DFT results

With GGA-PBEsol, we obtain for Pt2SSe in P-6m2, #187 (lattice parameters set to Ni2SSe values) a lowest zone-centre optic mode frequency (negative when imaginary) of 81.89 cm-1.